Computed values

| Formula | Space group | Case | Theory | Remark | Result |
|---|---|---|---|---|---|
| Ta4TiCrFe2 | P4/mmm | - | r²SCAN | doubtful | DOS near E$_{F}$ (about ±0.2 eV) 0.582 states/eV per atom; spin polarization near E$_{F}$ 25.95 %; maximum site-projected spin moment 1.409 μB; orbital moment m$_{orb}$ of the most strongly magnetic element 0.030 μB |
| ordered Hf$_{0.5}$Ti$_{0.5}$WSi$_{2}$ | Pmmm | - | LDA | - | DOS near E$_{F}$ (about ±0.2 eV) 0.558 states/eV per atom |
| HfTaSe$_{4}$ | P$\bar{3}$m1 | biaxially strained by +1.5% in the (0001) plane, cell otherwise fixed | LDA | - | DOS near E$_{F}$ (about ±0.2 eV) 0.437 states/eV per atom |
| Y$_{2}$Pt$_{6}$Al | C2/m | (001)-plane biaxial strain: -0.75% | GGA-PBEsol | - | DOS near E$_{F}$ (about ±0.2 eV) 0.450 states/eV per atom; E$_{strained}$ − E$_{unstrained}$ 1.993 meV atom⁻¹; ⟨σ$_{∥}$⟩ (tension positive) -2.412 GPa |
| ScSi2 | Cmcm | - | r²SCAN | - | DOS near E$_{F}$ (about ±0.2 eV) 0.365 states/eV per atom |
| Zr2Co2Ag | P4/mbm | - | GGA-PBEsol | - | DOS near E$_{F}$ (about ±0.2 eV) 0.943 states/eV per atom; G$_{H}$ 53.32 GPa; Young's modulus (Voigt–Reuss–Hill average) 143.4 GPa; elastic stiffness c11 217.7 GPa; elastic stiffness c12 117.6 GPa; elastic stiffness c13 131.7 GPa |
| Mn$_{3}$Pt$_{7}$ | C2/m | -3% strain applied along the [010] axis | r²SCAN | - | DOS near E$_{F}$ (about ±0.2 eV) 0.701 states/eV per atom; spin polarization near E$_{F}$ 12.53 %; maximum site-projected spin moment 4.088 μB; E$_{strained}$ − E$_{unstrained}$ 6.085 meV atom⁻¹; uniaxial stress (tension positive) -4.023 GPa |
| In$_{3}$Te$_{4}$ | R$\bar{3}$m | +3% strain applied along the [0001] axis | r2SCAN+D3(BJ) | - | DOS near E$_{F}$ (about ±0.2 eV) 0.189 states/eV per atom; E$_{strained}$ − E$_{unstrained}$ 2.482 meV atom⁻¹; uniaxial stress (tension positive) 0.798 GPa |
| UPtIn | P$\bar{6}$2m | - | HSE | - | DOS near E$_{F}$ (about ±0.2 eV) 0.335 states/eV per atom; spin polarization near E$_{F}$ 9.78 %; maximum site-projected spin moment 2.003 μB |
| WAl5 | R32 | +1% biaxial strain in the (10-10) plane | r²SCAN | - | DOS near E$_{F}$ (about ±0.2 eV) 0.257 states/eV per atom; E$_{strained}$ − E$_{unstrained}$ 2.858 meV atom⁻¹; ⟨σ$_{∥}$⟩ (tension positive) 3.034 GPa |
| ZrRh6Al | P4/mmm | -2% biaxial strain in the (001) plane | mBEEF | - | DOS near E$_{F}$ (about ±0.2 eV) 0.729 states/eV per atom |
| ordered IrGa$_{0.2}$Al$_{0.8}$ | P4/mmm | +4.5% shear deformation between [110] and [001] | r²SCAN | - | DOS near E$_{F}$ (about ±0.2 eV) 0.270 states/eV per atom; E$_{strained}$ − E$_{unstrained}$ 11.05 meV atom⁻¹; shear stress component 5.836 GPa |
| VCr$_{2}$CoRh$_{4}$ | I4/mmm | at 1.5 GPa | SOGGA11 | - | DOS near E$_{F}$ (about ±0.2 eV) 1.183 states/eV per atom; spin polarization near E$_{F}$ 28.78 %; maximum site-projected spin moment 0.968 μB |
| TaMo$_{2}$S$_{3}$Se$_{3}$ | Cm | - | N12 | - | DOS near E$_{F}$ (about ±0.2 eV) 0.377 states/eV per atom |
| Nb$_{2}$CSb MAX phase | P6$_{3}$/mmc | - | SCAN | - | DOS near E$_{F}$ (about ±0.2 eV) 0.512 states/eV per atom |
| YNb2Ru3 | P4/mmm | - | GGA-PBEsol | - | DOS near E$_{F}$ (about ±0.2 eV) 0.903 states/eV per atom |
| Ba2CoCuN | P4/mmm | on the lattice of Ba2CoAuN | r²SCAN | - | DOS near E$_{F}$ (about ±0.2 eV) 0.465 states/eV per atom; spin polarization near E$_{F}$ -6.03 % |
| Ti$_{2}$TaV$_{3}$C$_{4}$ | P$\bar{3}$m1 | at 16 GPa | GGA-PBEsol | - | DOS near E$_{F}$ (about ±0.2 eV) 0.549 states/eV per atom; spin polarization near E$_{F}$ 6.05 %; maximum site-projected spin moment 0.374 μB |
| SrCo$_{2}$O$_{3}$ | Cmmm | - | GGA-PBEsol | - | DOS near E$_{F}$ (about ±0.2 eV) 0.885 states/eV per atom; spin polarization near E$_{F}$ -71.74 % |
| B2 NiMn | Pm-3m | -2% uniaxial strain along [001] | WC | - | DOS near E$_{F}$ (about ±0.2 eV) 0.774 states/eV per atom; ⟨v$_{F}$⟩ 3.299 10⁵ m/s; spin polarization near E$_{F}$ -60.54 %; maximum site-projected spin moment 3.326 μB |
| SrPd2In | Pmma | - | GGA-PBEsol | - | DOS near E$_{F}$ (about ±0.2 eV) 0.416 states/eV per atom; ΔE (vs. P63/mmc phase) 21.42 meV atom⁻¹ |
| AuCuS | Cmcm | lattice fixed to that of AgCuS | GGA-PBEsol | - | DOS near E$_{F}$ (about ±0.2 eV) 0.071 states/eV per atom |
| LiNbPt$_{2}$ | P4/mmm | (001)-plane biaxial strain: -1% | BEEF-vdW | - | DOS near E$_{F}$ (about ±0.2 eV) 0.649 states/eV per atom; ⟨σ$_{∥}$⟩ (tension positive) -2.247 GPa |
| A15 V$_{3}$Al | - | - | GGA-PBEsol | doubtful: the cell's symmetry or starting geometry may have kept it from a lower structure | DOS near E$_{F}$ (about ±0.2 eV) 1.940 states/eV per atom |